β-trisilicon tetranitride [P6_3/m, No. 176], boron–oxygen defect pair (BSi–ON), charge 0, on the N site with 3 Si at 1.73 Å, atom: B with 3 N at 1.47 to 1.51 Å, part of the defect / PBEsol ΔSCF on r²SCAN geometries (remark: such values missed their lab check, which had only other elements) / B 1s core-level shift with respect to B_Si in the -1 charge state 0.49 eV